harmonic transition-state theory on rev-vdW-DF2 predicts that the reaction SiBrI* → SiBr* + I* on Si-terminated ZrSi2(021) (axes c < a < b) (remark: this method missed its lab check on barriers) has a log10(k_f/s⁻¹) at 200 °C of 11.4, a log10(k_f/s⁻¹) at 300 °C of 11.6, a log10(k_f/s⁻¹) at 400 °C of 11.7 and a log10 of the site-normalized backward rate constant in s⁻¹ at unit coverages, 300 °C of 2.5.
harmonic transition-state theory on RPBE//rev-vdW-DF2 gives the reaction H2* + I* → HI* + H* on Al/Sc-terminated Al3Sc(111) precovered with 6.0 I per nm² (1.16 nm² cell) (remark: the barrier may be too high, as the path starts above the reactants' lowest state) a base-10 logarithm of the per-site forward rate constant in s⁻¹ at 200 °C and unit coverages of -2.5, a base-10 logarithm of the per-site forward rate constant in s⁻¹ at 300 °C and unit coverages of -0.4, a base-10 logarithm of the per-site forward rate constant in s⁻¹ at 400 °C and unit coverages of 1.0 and a log10 of the site-normalized backward rate constant in s⁻¹ at unit coverages, 300 °C of 4.1.
harmonic transition-state theory on optB88-vdW//rev-vdW-DF2 predicts that the reaction SiH2Cl2* → SiH2Cl* + Cl* on Si-terminated IrSi(011) (axes b < a < c) precovered with 8.9 Cl per nm² (slab area 1.57 × 10⁻¹⁴ cm² per cell) (remark: the same calculation in rev-vdW-DF2 missed its lab check on clean surfaces' barriers; the layer rearranges into a higher form than its reference, and a lower one may exist) has a log10(k_f/s⁻¹) at 200 °C of 0.9, a log10(k_f/s⁻¹) at 300 °C of 2.6, a log10(k_f/s⁻¹) at 400 °C of 3.9, a log10 of the site-normalized backward rate constant in s⁻¹ at unit coverages, 300 °C of 5.8 and a log₁₀ of the reaction probability per gas-surface collision at 300 °C, without blocking by the layer of -9.9.
harmonic transition-state theory on r2SCAN+rVV10//rev-vdW-DF2 predicts that the reaction (CH3)3CNH2* → (CH3)3CNH* + H* on Mo(110) precovered with 10.7 O per nm² (1.12 nm² cell) (remark: the same calculation in rev-vdW-DF2 missed its lab check on clean surfaces' barriers; the layer has a lower arrangement that the search missed; the barrier may be too high, as the path starts above the reactants' lowest state; the layer rearranges into a higher form than its reference, and a lower one may exist; may be too fast, as any rise to the separated fragments isn't counted) has a log10(k_f/s⁻¹) at 200 °C of 0.0, a log10(k_f/s⁻¹) at 300 °C of 2.2 and a log10(k_f/s⁻¹) at 400 °C of 3.9.
harmonic transition-state theory on optB88-vdW//rev-vdW-DF2 gives the bond scission of adsorbed CHCF2 that gives CCF2* and H* on rhodium (100) (remark: the same calculation in rev-vdW-DF2 missed its lab check on barriers) a log10(k_f/s⁻¹) at 200 °C of 9.3, a log10(k_f/s⁻¹) at 300 °C of 10.1, a log10(k_f/s⁻¹) at 400 °C of 10.6 and a log10 of the site-normalized backward rate constant in s⁻¹ at unit coverages, 300 °C of 5.7.
harmonic transition-state theory on rev-vdW-DF2 gives the elementary step CHCHCCHC* → CHCHCCC* + H* on the Al/Cu-terminated η2-CuAl(001) surface, with cell axes ordered b < c < a (remark: this method missed its lab check on barriers) a log10(k_f/s⁻¹) at 200 °C of -1.6, a log10(k_f/s⁻¹) at 300 °C of 1.0, a log10(k_f/s⁻¹) at 400 °C of 2.9 and a log10 of the site-normalized backward rate constant in s⁻¹ at unit coverages, 300 °C of 3.3.
harmonic transition-state theory on rev-vdW-DF2 gives SiH3CH3(ads) → CH3(ads) + SiH3(ads) on Si-terminated MoSi2(112) (tetragonal phase) precovered with 5.6×10¹⁴ I atoms/cm² (slab area 1.24 × 10⁻¹⁴ cm² per cell) (remark: this method missed its lab check on clean surfaces' barriers; the surface itself rearranges; the barrier may be far too high, as the path may not begin at the reactant's lowest pose; the layer rearranges into a higher form than its reference, and a lower one may exist; the search may have missed a lower arrangement of the layer) a log10(k_f/s⁻¹) at 200 °C of -11.8, a log10(k_f/s⁻¹) at 300 °C of -7.8, a log10(k_f/s⁻¹) at 400 °C of -5.0 and a log10 of the site-normalized backward rate constant in s⁻¹ at unit coverages, 300 °C of -2.9.
harmonic transition-state theory on rev-vdW-DF2 predicts that the reaction Ir(C2H4)2(acac)* + O* → Ir(CH3C(O)CC(CH3)O)(C2H4)2* + OH* on Ir(111) precovered with 7.4 O per nm² (1.61 nm² cell, acac: acetylacetonate) (remark: this method missed its lab check on clean surfaces' barriers; may be too fast, as any rise to the separated fragments isn't counted) has a base-10 logarithm of the per-site forward rate constant in s⁻¹ at 200 °C and unit coverages of 0.1, a base-10 logarithm of the per-site forward rate constant in s⁻¹ at 300 °C and unit coverages of 2.4 and a base-10 logarithm of the per-site forward rate constant in s⁻¹ at 400 °C and unit coverages of 4.0.
harmonic transition-state theory on r2SCAN+rVV10//rev-vdW-DF2 gives hydrogen transfer to the surface (AlH(CH3)2* → Al(CH3)2* + H*) on θ-CuAl2(001) with Al termination and an initial I adatom density of 6.8 nm⁻² (slab area 1.46 × 10⁻¹⁴ cm² per cell) (remark: the same calculation in rev-vdW-DF2 missed its lab check on clean surfaces' barriers; the surface itself rearranges; an adsorbed state may be short-lived; the layer rearranges into a higher form than its reference, and a lower one may exist) a log10(k_f/s⁻¹) at 200 °C of 4.3, a log10(k_f/s⁻¹) at 300 °C of 5.9 and a log10(k_f/s⁻¹) at 400 °C of 7.0.
harmonic transition-state theory on optB88-vdW//rev-vdW-DF2 gives the reaction TiCpCl* → Ti(Cp)* + Cl* on Si/Ti-terminated C54-TiSi2(131) (axes a < b < c) (remark: the same calculation in rev-vdW-DF2 missed its lab check on barriers) a log10(k_f/s⁻¹) at 200 °C of 1.2, a log10(k_f/s⁻¹) at 300 °C of 3.3, a log10(k_f/s⁻¹) at 400 °C of 4.8 and a log10 of the site-normalized backward rate constant in s⁻¹ at unit coverages, 300 °C of 9.3.
harmonic transition-state theory on optB88-vdW//rev-vdW-DF2 predicts that the reaction Al(dmap)(CH3)2* → Al(CH3)2* + dmap* on Cu(111) (dmap: 1-dimethylamino-2-propoxide) (remark: the same calculation in rev-vdW-DF2 missed its lab check on barriers; DFT didn't follow the whole path) has a log10(k_f/s⁻¹) at 200 °C of 1.0, a log10(k_f/s⁻¹) at 300 °C of 3.1, a log10(k_f/s⁻¹) at 400 °C of 4.6, a log10 of the site-normalized backward rate constant in s⁻¹ at unit coverages, 300 °C of 9.6 and a log10 γ at 300 °C, γ = reaction probability per gas-surface collision of -5.2.
harmonic transition-state theory on rev-vdW-DF2 predicts that the AlFI–I bond-breaking step AlFI2* → AlFI* + I* on Al-terminated D023-ZrAl3(110) (remark: this method missed its lab check on barriers) has a log10(k_f/s⁻¹) at 200 °C of 11.4, a log10(k_f/s⁻¹) at 300 °C of 11.6, a log10(k_f/s⁻¹) at 400 °C of 11.7, a log10 of the site-normalized backward rate constant in s⁻¹ at unit coverages, 300 °C of 11.6 and a log10 γ at 300 °C, γ = reaction probability per gas-surface collision of 0.0.
harmonic transition-state theory on r2SCAN+rVV10//rev-vdW-DF2 gives the reaction Al(EtCp)* → Al* + (EtCp)* on Al/Ru-terminated RuAl(110) (remark: the same calculation in rev-vdW-DF2 missed its lab check on barriers; the barrier may be too low, as DFT didn't follow the whole path; DFT didn't follow the whole path; the slab's lower magnetic state isn't used) a log10(k_f/s⁻¹) at 200 °C of 5.5, a log10(k_f/s⁻¹) at 300 °C of 6.7, a log10(k_f/s⁻¹) at 400 °C of 7.6, a log10 of the site-normalized backward rate constant in s⁻¹ at unit coverages, 300 °C of 4.8 and a log10 γ at 300 °C, γ = reaction probability per gas-surface collision of 0.0.
harmonic transition-state theory on rev-vdW-DF2 gives the reaction AlH(Me-amd)* → Al(Me-amd)* + H* on Ni(111) (Me-amd: N,N'-dimethylacetamidinate) (remark: this method missed its lab check on barriers; no saddle, as the path falls straight to the products) a log10(k_f/s⁻¹) at 200 °C of 12.3, a log10(k_f/s⁻¹) at 300 °C of 12.7, a log10(k_f/s⁻¹) at 400 °C of 12.9 and a log10 of the site-normalized backward rate constant in s⁻¹ at unit coverages, 300 °C of 3.9.
harmonic transition-state theory on RPBE//rev-vdW-DF2 gives the surface step AlH3(N(CH3)3)* → N(CH3)3* + AlH3* on Al-precovered Ru(0001) (13.8 Al per nm²) (slab area 1.02 × 10⁻¹⁴ cm² per cell) (remark: an adsorbed state may be short-lived; the surface itself rearranges; no saddle, as the path falls straight to the products; may be too fast, as any rise to the separated fragments isn't counted) a log10(k_f/s⁻¹) at 200 °C of 10.1.
harmonic transition-state theory on optB88-vdW//rev-vdW-DF2 gives the splitting of CHCCHCC* into CHCC* and CHC* on the NiAl(100) surface with aluminum as the outermost layer (remark: the same calculation in rev-vdW-DF2 missed its lab check on barriers; the barrier may be too low, as DFT didn't follow the whole path) a log10(k_f/s⁻¹) at 200 °C of -1.7, a log10(k_f/s⁻¹) at 300 °C of 0.8, a log10(k_f/s⁻¹) at 400 °C of 2.6 and a log10 of the site-normalized backward rate constant in s⁻¹ at unit coverages, 300 °C of 0.3.
harmonic transition-state theory on RPBE//rev-vdW-DF2 predicts that the reaction Ta(CH3)3Cl2* → Ta(CH3)3Cl* + Cl* on Al-terminated Al3Ta(110) precovered with 3.6 CH3CH(CH2)CH3 per nm² (slab area 1.4 × 10⁻¹⁴ cm² per cell) (remark: the barrier may be too high, as the path starts above the reactants' lowest state; the saddle has no imaginary mode on a rigid slab; the layer rearranges into a higher form than its reference, and a lower one may exist; may be too fast, as any rise to the separated fragments isn't counted; the reactant is unbound in this method, so this means little) has a log10(k_f/s⁻¹) at 200 °C of -1.1, a log10(k_f/s⁻¹) at 300 °C of 1.4 and a log10(k_f/s⁻¹) at 400 °C of 3.2.
harmonic transition-state theory on optB88-vdW//rev-vdW-DF2 predicts that the reaction SiH2I2* → SiH2I* + I* on Si-terminated NbSi2(10-12) precovered with 3.9 N(CH3)2 per nm² (slab area 1.53 × 10⁻¹⁴ cm² per cell) (remark: the same calculation in rev-vdW-DF2 missed its lab check on clean surfaces' barriers; an adsorbed state may be short-lived; it may split as it lands; the layer rearranges into a higher form than its reference, and a lower one may exist; only an estimate, as no saddle converged) has a log10(k_f/s⁻¹) at 200 °C of 3.6, a log10(k_f/s⁻¹) at 300 °C of 5.1 and a log10(k_f/s⁻¹) at 400 °C of 6.2.
harmonic transition-state theory on rev-vdW-DF2 gives the reaction C2* → 2 C* on Ru/Si-terminated CsCl-type RuSi(110) precovered with 12.3 Si per nm² (slab area 0.97 × 10⁻¹⁴ cm² per cell) (remark: this method missed its lab check on clean surfaces' barriers; the surface itself rearranges; the saddle has no imaginary mode on a rigid slab) a log10(k_f/s⁻¹) at 200 °C of -2.0, a log10(k_f/s⁻¹) at 300 °C of 0.6 and a log10(k_f/s⁻¹) at 400 °C of 2.5.
harmonic transition-state theory on optB88-vdW//rev-vdW-DF2 gives the reaction HfCp(NH)Cl3* → Hf(HCl)CpNCl2* on Hf/N-terminated HfN(100) (remark: the same calculation in rev-vdW-DF2 missed its lab check on barriers; probably too high; no saddle, and the path may rise further) a log10(k_f/s⁻¹) at 200 °C of -17.3, a log10(k_f/s⁻¹) at 300 °C of -11.6 and a log10(k_f/s⁻¹) at 400 °C of -7.6.
harmonic transition-state theory on rev-vdW-DF2 predicts that the reaction NiCp(NO)* → Ni(Cp)* + NO* on Si-terminated NiSi2(111) precovered with 15.6 Ni per nm² (slab area 1.15 × 10⁻¹⁴ cm² per cell) (remark: this method missed its lab check on clean surfaces' barriers; may be too fast, as any rise to the separated fragments isn't counted) has a log10(k_f/s⁻¹) at 200 °C of 2.3, a log10(k_f/s⁻¹) at 300 °C of 4.1, a log10(k_f/s⁻¹) at 400 °C of 5.4 and a log10 γ at 300 °C, γ = reaction probability per gas-surface collision of 0.0.
harmonic transition-state theory on optB88-vdW//rev-vdW-DF2 gives the reaction AlH3(N(CH3)3)* → AlH3* + N(CH3)3* on Al/Rh-terminated RhAl(110) precovered with 15.8 Al per nm² (slab area 1.01 × 10⁻¹⁴ cm² per cell) (remark: the same calculation in rev-vdW-DF2 missed its lab check on clean surfaces' barriers; the surface itself rearranges; an adsorbed state may be short-lived; the barrier may be too high, as the path starts above the reactants' lowest state; may be too fast, as any rise to the separated fragments isn't counted) a log10(k_f/s⁻¹) at 200 °C of 5.7, a log10(k_f/s⁻¹) at 300 °C of 7.1 and a log10(k_f/s⁻¹) at 400 °C of 8.0.
harmonic transition-state theory on rev-vdW-DF2 predicts that the reaction TaH3* → TaH2* + H* on N-terminated ε-TaN(10-11) (remark: this method missed its lab check on barriers) has a log10(k_f/s⁻¹) at 200 °C of 7.3, a log10(k_f/s⁻¹) at 300 °C of 8.2, a log10(k_f/s⁻¹) at 400 °C of 8.9 and a log10 of the site-normalized backward rate constant in s⁻¹ at unit coverages, 300 °C of 6.2.
harmonic transition-state theory on r2SCAN+rVV10//rev-vdW-DF2 gives AlHCl2_ads → AlHCl_ads + Cl_ads on aluminum-terminated Ni2Al3(10-11) (remark: the same calculation in rev-vdW-DF2 missed its lab check on barriers) a log10(k_f/s⁻¹) at 200 °C of 9.0, a log10(k_f/s⁻¹) at 300 °C of 9.6, a log10(k_f/s⁻¹) at 400 °C of 10.1, a log10 of the site-normalized backward rate constant in s⁻¹ at unit coverages, 300 °C of 7.9 and a log10 γ at 300 °C, γ = reaction probability per gas-surface collision of 0.0.